GeSb$_2$Te$_4$ (space group R3m), Pt on the Ge site, 1 out of 4 | HISS (remark: doubtful) | total spin magnetic moment of the cell: 2 μB | max. atomic spin moment m$_s$: 0.578 μB
Nb2Tl5S4Cl9 (space group Immm), Si substituting for Tl (6-fold site), 1 in 10 | LDA | total spin magnetic moment of the cell: 1 μB | max. atomic spin moment m$_s$: 0.610 μB
Co$_3$Al$_3$Si (space group R$\bar{3}$m), As on the Si site, 1 out of 4 | v2-sregTM (remark: doubtful) | total spin magnetic moment of the cell: 5.301 μB
alpha-Ge$_3$N$_4$, Li on the Ge site (site 1 of 2), 1 out of 12 | r²SCAN | total spin magnetic moment of the cell: 3 μB | max. atomic spin moment m$_s$: 0.636 μB
wolframite-type InVO$_4$, Te on the vanadium site, 1 out of 4 | r²SCAN | total spin magnetic moment of the cell: 1 μB | max. atomic spin moment m$_s$: 0.331 μB
Li$_2$MgCl$_4$ (space group Cmmm), Sb on the Mg site, 1 out of 4 | LDA | total spin magnetic moment of the cell: 1 μB | max. atomic spin moment m$_s$: 0.647 μB
TiSn$_3$S$_8$ (space group P$\bar{3}$m1), N on the S site (site 3 of 4), 1 out of 24 | mBEEF | total spin magnetic moment of the cell: 1 μB | max. atomic spin moment m$_s$: 0.605 μB
trigonal LiNbO$_3$, Ir on the Nb site, 1 out of 8 | r2SCANh | total spin magnetic moment of the cell: 2 μB | max. atomic spin moment m$_s$: 1.167 μB
Na$_2$Li$_2$NpO$_5$ (space group Cm), Pt on the Na site (site 1 of 2), 1 out of 8 | r²SCAN | total spin magnetic moment of the cell: 5 μB
SiO$_2$ (space group P1), F on the O site (site 7 of 8), 1 out of 16 | GGA-PBEsol | total spin magnetic moment of the cell: 1 μB
chalcopyrite ZnSnAs$_2$, Co on the Zn site, 1 out of 10 | r2SCAN+rVV10 | total spin magnetic moment of the cell: 3 μB | max. atomic spin moment m$_s$: 2.151 μB
Ba3NiO4 (space group R-3c) | HSE | total spin magnetic moment of the cell: 8 μB | max. atomic spin moment m$_s$: 1.516 μB
Ca$_2$AgO$_6$At (space group R3), neutral Ag-site vacancy, 40-atom simulation cell | r2SCAN+rVV10 (remark: doubtful) | total spin magnetic moment of the cell: 0.333 μB | max. atomic spin moment m$_s$: 0.058 μB
Cu$_2$MnSiSe$_4$ (space group Pmn2$_1$), Pd on the Cu site, 1 out of 8 | TASK | total spin magnetic moment of the cell: 19 μB | max. atomic spin moment m$_s$: 4.531 μB
β-Si$_3$N$_4$, Sb on the Si site, 1 out of 12 | GGA-PBEsol (remark: doubtful) | total spin magnetic moment of the cell: 0.499 μB | max. atomic spin moment m$_s$: 0.108 μB
Cr$_2$S$_3$Se (space group P3m1), neutral Se-on-Cr antisite (next to 3 S and 3 Se), 24-atom simulation cell | LAK (remark: doubtful: the moment doesn't fit the electron count, so bands are partly filled on this k-mesh) | total spin magnetic moment of the cell: 5.624 μB | max. atomic spin moment m$_s$: 2.665 μB